Computed values

compound & symmetry & case & theory & remark & result \\
\hline
amorphous indium-gallium oxide (3:1 In:Ga) & - & Ga atom (bonded to 4 O; 3.10 Å from the defect) at interstitial H (charge +1; as a hydroxyl; nearest metals Ga at 2.2 Å, In at 2.6 Å, In at 3.0 Å, Ga at 3.1 Å and In at 3.2 Å) & DFT (r2SCAN) & such values missed their lab check; a learned potential made the glass; the sign means little, as η is near 1 & quadrupole coupling C_Q of ⁷¹Ga 20.5 MHz; field-gradient asymmetry η 0.96 \\
bare Ir(111) & - & F atom (in F5W; bonded to W; F-W 1.89 Å) of the adsorbed product of the step WF6 → WF5* + F*, coverage 0.98 per nm² & RPBE ΔSCF on r2SCAN+rVV10 geometries & its lab check passed, but had no case like this; the product may have lower forms; a charge-transfer final state, so the main line may lie higher & core-level F 1s binding energy (from the Fermi level, calibrated to one measured line) 683.24 eV \\
ordered GeSe$_{0.25}$S$_{0.75}$ & P$\bar{1}$ & N-for-Se substitution, atomically ordered alloy, each species in equilibrium with its pure elemental phase & rev-vdW-DF2 with HSE06 band edges & not checked against measurements & formation energy with Fermi level in mid gap 1.27 eV; most stable charge with Fermi level in mid gap -1 e \\
W on Ga's site with added H near the interface of amorphous SiO2 on β-Ga2O3(-201) & - & 2.6 Å on the β-Ga$_{2}$O$_{3}$ side of interface 1 & hybrid DFT (HSE06) & one site in one model; not checked against measurements & binding energy (positive if bound) relative to interstitial H 5.2 Å into the β-Ga2O3 (Fermi level at the VBM of β-Ga2O3) -1.00 eV; binding energy (positive if bound) relative to interstitial H 5.2 Å into the β-Ga2O3 (Fermi level at mid-gap of β-Ga2O3) -0.71 eV \\
aqueous-phase reaction in which peroxyacetic acid oxidizes the Ge-Ge bond of the germanium model cluster Ge(GeH$_{3}$)$_{2}$(OH)-GeH$_{3}$ & - & one-step oxidation, [etchant] = 1 M, 3 extra explicit H2O & LC-ωPBE-D3(BJ)/SMD//B3LYP-D4 & this method missed its lab check & Gibbs energy of the transition state relative to the separated reactants (2 Ge-O bonds form, Ge-Ge breaks, O-O breaks and H transfer, 25 °C) 140.2 kJ/mol \\
tetragonal (P42/nmc) ZrO2 with Be on 3.12% of the cation sites and compensating vacancies on 1.56% of the O sites & - & clamped to the polar phase's (001) plane at +2% biaxial strain, in its own lowest orientation, one quasi-random Zr31BeO63 cell & r2SCAN+rVV10 & this method missed its lab check; the tetragonal cell is distorted, and is tetragonal only on average & energy relative to the polar Pca21 film 5.8 meV per formula unit \\
amorphous indium-zinc oxide (1:5 In:Zn) & - & O atom (bonded to 4 Zn at 1.92 to 2.17 Å), defect-free, melt-quenched sample 4 & HSE06 on r2SCAN geometries & such values missed their lab check; a learned potential made the glass & quadrupole coupling C_Q of ¹⁷O 1.01 MHz \\
aqueous cleavage of the Si-O bond of Si(OH)3-OAl(OH)3⁻ (a cluster model of a silicate of Al) by F⁻ & - & with 3 extra explicit water molecules and 1 M etchant, via an associative route & LC-ωPBE-D3(BJ)/SMD//B3LYP-D4 & this method missed its lab check; continuum solvation is poor at so high a charge; includes the metal's uptake of water; the metal may hold too few waters; forms with a further bridge, which can be much lower, were left out & Gibbs energy of the first intermediate relative to the separated reactants (adduct, 25 °C) 68.3 kJ/mol; Gibbs energy of the second transition state relative to the separated reactants (H transfer, 25 °C) 96.2 kJ/mol; Gibbs energy of the second intermediate relative to the separated reactants (adduct, 25 °C) 76.9 kJ/mol; Gibbs energy of the third transition state relative to the separated reactants (Si-O breaks, 25 °C) 101.3 kJ/mol \\